First-principles data

Q: What does PBEsol+DMFT give for Pd2Te3 (R-3c)?
A: The largest long-lived d-shell local moment in the paramagnetic state is 0.010 Bohr magnetons and the maximum short-time (τ = 0) d-shell moment is 0.775 Bohr magnetons.

Task: estimate the r²SCAN+SOC result for TaVAl (Imma).
Answer: electronic DOS in a window of about ±0.4 eV centered on the Fermi energy 0.758 states/eV per atom

Q: What does r2SCAN meta-GGA give for the (0 0 1) surface of Rh2In5 (C2/m) (14.3 Å film)?
A: The average nearest-neighbor distance ⟨dNN⟩ is 2.726 angstrom, the slab thickness between the outermost nuclei is 13.50 angstrom and the minimum nearest-neighbour distance is 2.656 angstrom.

Q: What does r2SCAN meta-GGA give for the (0 1 0) surface of NbW3Mo (Fmm2) (9.0 Å film)?
A: The average nearest-neighbor distance ⟨dNN⟩ is 2.698 angstrom, the slab thickness between the outermost nuclei is 6.885 angstrom and the minimum nearest-neighbour distance is 2.667 angstrom.

Q: What does GGA-PBEsol give for the (10-10) surface of TiCoAl (P63/mmc) (10.8 Å film)?
A: The work function φ is 3.49 eV.

Task: estimate the SCAN result for Bi(Ge) (next to 1 Si and 3 Sn) in SnGe4Si (P3m1) (1 in 16) (remark: doubtful: it includes the strain energy of another functional's geometry).
Answer: ΔE_sub 1.16 eV

Task: estimate the GGA-PBEsol result for Ca3LaPt8 (P3m1).
Answer: electronic DOS in a window of about ±0.4 eV centered on the Fermi energy 0.595 states/eV per atom

Q: What does TM give for a neutral H interstitial in MnV2ZrO6 (R3) (40-atom cell)?
A: The cell spin magnetic moment is 2.999 Bohr magnetons and the maximum local spin moment is 4.347 Bohr magnetons.